## infinite-layer SrCuO₂, at p = 4 GPa
GGA-PBEsol results
volume: 12.5 Å³ per atom

## As1 Ga4 N1 P2 in P3m1, trigonal
GGA-PBEsol results
volume: 18.4 Å³ per atom

## Na5CrNi4O10 in R-3m
PBE+U results
volume: 10.4 Å³ per atom

## Ag2 Br2 Cd1 I2 in P1, triclinic
PET-OMat-S (machine-learned potential) results
volume: 37.1 Å³ per atom